First-principles data

TaCu4Zn5 in P4/mmm, neutral Cu-on-Zn antisite (site 1 of 3), 40-atom cell | DFT (PBEsol) | density of states N(E) averaged over approximately E$_{F}$ ± 0.4 eV 0.299 states/eV per atom
tetragonal V$_{5}$Se$_{4}$ in I4/m, substitutional Rh impurity at the vanadium site ($\mathrm{Rh_{V}}$) (12-fold site), on 1 of 15 sublattice sites | hybrid DFT (HSE06) (remark: doubtful: the cell isn't fully relaxed) | density of states N(E) averaged over approximately E$_{F}$ ± 0.4 eV 0.285 states/eV per atom
trigonal Ni$_{3}$CuAl$_{6}$ in P3m1 | r2SCAN+rVV10 | density of states N(E) averaged over approximately E$_{F}$ ± 0.4 eV 0.215 states/eV per atom
MoSn3S4Te4 in Cm, Bi substituting for Te (4-fold site), 1 in 8 | DFT (PBEsol) | density of states N(E) averaged over approximately E$_{F}$ ± 0.4 eV 0.474 states/eV per atom
antiperovskite MgCo3C in Pm-3m, In substituting for Mg, 25% In | r2SCAN-L | density of states N(E) averaged over approximately E$_{F}$ ± 0.4 eV 0.749 states/eV per atom | spin polarization near the Fermi level -12.10 % | total magnetization of the cell 4.256 μ_B | largest on-site spin moment 0.407 μ_B
trigonal RuCu$_{8}$Al$_{3}$ in P3m1, neutral Ru on the Cu site (RuCu) (site 1 of 8), 36 atoms/cell | hybrid DFT (HSE06) | density of states N(E) averaged over approximately E$_{F}$ ± 0.4 eV 0.289 states/eV per atom
SrPtZn in P63/mmc | hybrid DFT (HSE06) (remark: doubtful) | density of states N(E) averaged over approximately E$_{F}$ ± 0.4 eV 0.283 states/eV per atom
hexagonal Zr$_{4}$InC$_{2}$Se in P$\bar{6}$m2, neutral In vacancy (VIn), 32 atoms/cell | HSEsol | density of states N(E) averaged over approximately E$_{F}$ ± 0.4 eV 0.260 states/eV per atom
trigonal Ca$_{2}$Pd$_{4}$InSn in P$\bar{3}$m1, neutral Ca on the Sn site (CaSn), 32 atoms/cell | hybrid DFT (HSE06) | density of states N(E) averaged over approximately E$_{F}$ ± 0.4 eV 0.378 states/eV per atom
L21 NbRu$_{2}$Al, substitutional W impurity at the Nb site (WNb), on 1 of 8 sublattice sites | r2SCAN+rVV10 | density of states N(E) averaged over approximately E$_{F}$ ± 0.4 eV 0.234 states/eV per atom
tetragonal HfMoGa$_{6}$ in P4/mmm, substitutional Ta impurity at the Hf site (TaHf), on 1 of 4 sublattice sites | hybrid DFT (HSE06) | density of states N(E) averaged over approximately E$_{F}$ ± 0.4 eV 0.267 states/eV per atom
tetragonal IrRhNi$_{2}$ in I$\bar{4}$m2, substitutional Pd impurity at the Ir site (PdIr), on 1 of 9 sublattice sites | BEEF-vdW | density of states N(E) averaged over approximately E$_{F}$ ± 0.4 eV 1.552 states/eV per atom
FePt2Pd2Ni3 in P2/m | HISS | density of states N(E) averaged over approximately E$_{F}$ ± 0.4 eV 0.255 states/eV per atom | spin polarization near the Fermi level 0.11 % | largest on-site spin moment 3.557 μ_B
Sc2HfIn in P4/mmm | HISS | density of states N(E) averaged over approximately E$_{F}$ ± 0.4 eV 0.729 states/eV per atom
orthorhombic Sr$_{2}$IrAuIn$_{4}$ in Amm2 | hybrid DFT (HSE06) | density of states N(E) averaged over approximately E$_{F}$ ± 0.4 eV 0.393 states/eV per atom
tetragonal Y$_{3}$Zn in P4/mmm, substitutional Cu impurity at the Zn site (CuZn), on 1 of 8 sublattice sites | HISS | density of states N(E) averaged over approximately E$_{F}$ ± 0.4 eV 0.910 states/eV per atom